Simulation summary

Pt3AuSi6 [R-3m] was studied in r²SCAN, where its formation energy equals -0.38 eV/atom.

Within LDA, monoclinic V$_2$MoGe$_2$Si$_4$ [C2] (pressurized to 6 GPa) is found to have a density of states within about 0.2 eV of the Fermi level of 0.488 states/eV per atom.